Calculated properties

Q: What does PBEsol give for a single Co adatom on Ru(0001) with a quarter monolayer of S (remark: the same calculation in r2SCAN+rVV10 missed its lab check on metal adatoms; the added element's arrangement is assumed)?
A: The adatom binding energy relative to the free atom (negative = bound) is -4.616 eV.

Q: What does r2SCAN+rVV10 give for the etch step (*N)2SiF2 + FNO(g) → (*N)SiF3 + *N(NO) (FNO breaking the Si-N back bond; once the site has reacted with 1 HF) on a-Si3N4 (4.3 F nm⁻², 4.3 NH nm⁻²) (at the Si that starts bonded to F at 1.58, F at 1.58, N at 1.72 and N at 1.74 Å, whose 1.72 Å bond breaks, 1.16 nm² cell) (remark: its edge-sharing tetrahedra may be unusually reactive; one patch of a glass that a learned potential made; one site of one small amorphous model; the surface is metastable, as it has a lower form)?
A: The outward supercell dipole with surface-bound products minus that of the starting surface is -0.27 e Å.

Task: estimate the RPBE on r2SCAN+rVV10 geometries result for individual Ti atom on a free-standing 1H-WSe2 membrane with a single-atom W vacancy (remark: the same calculation in r2SCAN+rVV10 missed its lab check).
Answer: Eb at the lowest-energy site, relative to the free atom (positive = bound) 10.46 eV and most favourable site energy, adatom on the perfect sheet taken as zero -9.27 eV

Task: estimate the rev-vdW-DF2 on r2SCAN+rVV10 geometries result for one H2O molecule in a-SiOₓ (x = 1.5, Si44O66 model) (at one cell's bottleneck, in a ring of 7 Si and 5 O atoms, centred 2.29 Å from the nearest atom of the undisturbed glass, closest contact H to O 1.67 Å) (remark: not checked against measurements; the glass is a bond-switching model).
Answer: ETS − E_gas for permeation (TS: highest point of the easiest path through the glass, gas: free-gas reference state) 0.37 eV and diffusion barrier (highest point on the lowest-barrier path through the glass, relative to the lowest-energy site) 0.95 eV

Task: estimate the HSE06 + one-dimensional multiphonon theory result for v_In in CuAu-type In0.5Ga0.5As (net spin 2 μB at charge -1 and 1 μB at charge -2) (remark: from an extrapolated curve; other routes probably dominate; such values missed their lab check badly, and real capture can be far faster).
Answer: hole-capture cross section of the -2 charge state at 300 K, direct multiphonon process 2.6e-16 cm², hole-capture cross section of the -2 charge state at 150 K, direct multiphonon process 5e-18 cm², hole-capture cross section of the -2 charge state at 450 K, direct multiphonon process 1.9e-15 cm², Cp (300 K, direct multiphonon capture, defect charge q = -2 before capture) 4.5e-09 cm³/s and Ea of the hole-capture cross-section σp(T) around 300 K (initial charge state q = -2) 0.14 eV

Task: estimate the PBE0-D3(BJ) on r2SCAN+rVV10 geometries result for the reaction Si-O + H2O → Si-OH + H-O of one molecule with one Si-O bond in methyl-terminated OSG (SiCOH) with Me/Si ≈ 0.67 (Si27C18O45H54 cell) (at one 1.61 Å bond picked as typical, with the attacked Si bonded to 4 O, and the leaving O to 2 Si at an angle of 145° to the bond) (remark: not checked against measurements; the glass is a bond-switching model).
Answer: pre-reactive complex energy relative to the separated reactants (free molecule and empty glass) -0.43 eV

Task: estimate the transition-state theory on rev-vdW-DF2//r2SCAN+rVV10 (no better than guessing on published processes) result for the initial uptake of SiH2I2 after the inhibitor (dimethylamino)trimethylsilane (100 Pa; a layer with a one-molecule gap in each cell wherever it stays, which leaves SiOCH with none) on bare Cu(111) versus methylated amorphous SiO2 (SiOCH model) with 2.8 Si-CH3 per nm² and 1.4 OH per nm² (precursor at 10 Pa) (remark: this method missed its lab check on sticking probabilities; first steps on ideal surfaces, not a film's selectivity; one patch of a glass that a learned potential made; the slab may have a lower form; this approach missed its lab check on selectivity; uptake on Cu(111) may be too high).
Answer: log10 of the ratio of the uptake rate on Cu(111) to that on SiOCH at 250 °C 10.0, log10 of the ratio of the uptake rate on Cu(111) to that on SiOCH at 400 °C 9.0 and log10 of the ratio of the uptake rate on Cu(111) to that on SiOCH at 550 °C 8.4

Task: estimate the optB88-vdW//r2SCAN+rVV10 result for the reaction MoOCl4 → MoCl2* + O* + Cl* + Cl* (in which further bonds part too) on clean (110) facet of W (1.13 nm² cell) (remark: not checked against measurements).
Answer: ΔE_rxn (separated reactants → adsorbed products, surface annealed) -7.69 eV

Task: estimate the PBEsol ΔSCF on r2SCAN geometries result for a Cl_Se-v_Se pair in 2H-WSe2 (2H polytype, at the measured lattice, charge -1, atom: W with 1 Cl at 2.45 Å, 4 Se at 2.49 to 2.60 Å and 1 W at 2.78 Å, 2.4 Å from the defect) (remark: such values missed their lab check, which had only other elements).
Answer: W 4f binding energy shift with respect to the pristine bulk -0.55 eV

Task: estimate the transition-state theory on ωB97M-V//r2SCAN+rVV10 result for the etch step H(g) → H (on its neighbour O), with none of the surface's bonds parted (the first reaction of H• near the Si-O back bond of (*O)2(*S)SiF; S in place of one of the site's O neighbours) on hydroxylated low-cristobalite SiO2(101) with 4.9 non-geminal silanols per nm² (1.63 nm² cell) (remark: r2SCAN+rVV10 missed its lab check on barriers; another bond may react more easily; semilocal DFT tends to lower or remove radicals' barriers).
Answer: lg(r/s⁻¹) per free surface site at 25 °C, starting from the gas at a pressure of 1 Torr -25.6, lg(r/s⁻¹) per free surface site at 250 °C, starting from the gas at a pressure of 1 Torr -12.5 and lg(r/s⁻¹) per free surface site at 600 °C, starting from the gas at a pressure of 1 Torr -5.5

Task: estimate the r2SCAN ΔSCF result for an In atom (with a share of the trapped electrons; neighbours O at 2.16, 2.23, 2.32 and 2.39 Å; nearest metal Ga at 3.30 Å; 3.45 Å from the defect) at interstitial H (charge -1; as a hydroxyl; nearest metals Ga at 2.4 Å, Ga at 2.5 Å, Ga at 2.7 Å, In at 2.8 Å and Ga at 2.9 Å) in non-crystalline InGaZnO4 (remark: not checked against measurements; a learned potential made the glass; it may ionize in a larger cell; metals trap two of the electrons, and in HSE06 such forms are almost never as stable as charge +1; without the cell's charged background, about 0.2 eV higher per unit of positive charge).
Answer: In 3d chemical shift in binding energy, referenced to the average of all In sites in the defect-free film -1.15 eV

Task: estimate the LAK result for ScPd [Pm-3m] (remark: not checked against measurements).
Answer: ballistic conductance per unit area across the (001) plane 0.841 ×10¹⁵ S/m², ballistic conductance per unit area across the (110) plane 0.962 ×10¹⁵ S/m², ballistic conductance per unit area across the (111) plane 1.02 ×10¹⁵ S/m² and ⟨G/A⟩ in the ballistic limit, averaged over all plane normals 0.957 ×10¹⁵ S/m²